Calculated properties

crystal & space group & functional & calculated direct band gap [eV] & calculated Eg^SOC [eV] & calculated minimum vertical band gap in the presence of SOC [eV] \\
\hline
rhombohedral CdAl₄P₄Se & R3m & DFT-HSE06 & 3.09 & 2.15 & 2.98 \\